Simulation summary

We ran transition-state theory on RPBE on a single Ru adatom on a 1-ML pseudomorphic Zn overlayer on Cu(100) (remark: not checked against measurements; the adatom is metastable, as it's lower once it enters or rearranges the surface; the adatom is partly embedded, or the surface buckles under it; functionals disagree on its spin; the added element's arrangement is assumed; the prefactor is assumed, and may be tenfold off) and found that its k<sub>ex</sub> per path, adatom ↔ surface atom (T = 25 °C) is 160000 s⁻¹, its k<sub>ex</sub> per path, adatom ↔ surface atom (T = 100 °C) is 6.7e+06 s⁻¹, its k<sub>ex</sub> per path, adatom ↔ surface atom (T = 250 °C) is 5.2e+08 s⁻¹ and its k<sub>ex</sub> per path, adatom ↔ surface atom (T = 400 °C) is 6.1e+09 s⁻¹.